We ran r²SCAN on RbLu₂CuSe₃S in Cmcm and found that its mean Bader charge (Rb) is 0.80 e, its mean Bader charge (Lu) is 1.94 e, its mean Bader charge (Cu) is 0.40 e, its mean Bader charge (Se) is -1.28 e and its mean Bader charge (S) is -1.22 e. When Mn₂AlSi in I4/mmm is calculated with r²SCAN, the electrons per atom (filled shells, Mn 3d) is 5.9, the band centre from the Fermi level (filled shells, Mn 3d) is -2.50 eV, the electrons per atom (filled shells, Al 3p) is 2.4, the band centre from the Fermi level (filled shells, Al 3p) is -4.66 eV, the electrons per atom (filled shells, Si 3p) is 3.1 and the band centre from the Fermi level (filled shells, Si 3p) is -4.48 eV. We ran r²SCAN on Y₅Co₄ in C2/m and found that its electrons per atom (filled shells, Y 4d) is 2.1, its band centre from the Fermi level (filled shells, Y 4d) is -1.74 eV, its electrons per atom (filled shells, Co 3d) is 7.9 and its band centre from the Fermi level (filled shells, Co 3d) is -2.10 eV. When C₁₃H₁₈F₃NO₄ in P2₁ is calculated with HSE, the calculated band gap is 5.37 eV. When Ca₃Fe₃SbSi₂O₁₄ in P321 is calculated with r2SCAN+U, the sizes of spin moments (with spin-orbit coupling, Fe) is 3.84 μB and the net spin moment (with spin-orbit coupling) is 5.00 μB per formula unit. When RbKTeSe4 in Cm is calculated with r2SCAN+rVV10, the quadrupole coupling size (K) is 1.31 MHz, the highest NQR line (K) is 0.681 MHz, the field gradient Vzz (Te) is -104 ×10²¹ V/m² and the field gradient's asymmetry (Te) is 0.04. When KBiSnS3 in P21/m is calculated with r2SCAN+rVV10, the quadrupole coupling size (Bi) is 36.4 MHz, the highest NQR line (Bi) is 6.03 MHz, the field gradient Vzz (Sn) is -16.9 ×10²¹ V/m² and the field gradient's asymmetry (Sn) is 0.23. When LiOsO3 in R-3c is calculated with r²SCAN, the field gradient Vzz (Li) is 0.25 ×10²¹ V/m², the field gradient's asymmetry (Li) is 0.00, the quadrupole coupling size (Li) is 0.239 MHz, the highest NQR line (Li) is 0.120 MHz, the field gradient Vzz (O) is 8.55 ×10²¹ V/m² and the field gradient's asymmetry (O) is 0.24. We ran HSE on Cs₂Rb₂TeSe in P4mm and found that its calculated band gap is 2.66 eV. We ran r²SCAN on SrNiCuSi in P-6m2 and found that its permittivity at 633 nm (ε1) is -3.7 and its permittivity at 633 nm (ε2) is 8.7. When LuPdAs in P-62m is calculated with r²SCAN, the band centre from the Fermi level (filled shells, As 4s) is -12.14 eV, the electrons per atom (filled shells, As 4p) is 3.8 and the band centre from the Fermi level (filled shells, As 4p) is -4.15 eV. We ran r²SCAN on BaMg₃Ni in Pm-3m and found that its plasma frequency is 3.29 eV, its rms Fermi velocity is 4.39 ×10⁵ m/s, its resistivity times mean free path is 22.5 ×10⁻¹⁶ Ω m² and its spin polarisation of current is 27 %.